Simulation summary

B2PN (Amm2)
functional: hybrid DFT (HSE06)
remark: doubtful: it includes the strain energy of another functional's geometry
energy relative to the composition-weighted average of BN and BP in their Fmm2 forms: 431.9 meV per atom